Simulation summary

When Ba3AlSb3 (Cmce) is measured, the density is 4.998 g/cm³ (orthorhombic, X-ray density). r2SCAN+rVV10 predicts that Ba3AlSb3 [Cmce] has a modulus of rigidity (G) of 17.6 GPa, a modulus of elasticity of 45.2 GPa, a Poisson's coefficient ν of 0.28, a calculated density of 4.96 g/cc, an inverse volume compressibility of 34.5 GPa and a universal anisotropy index A^U of 0.56.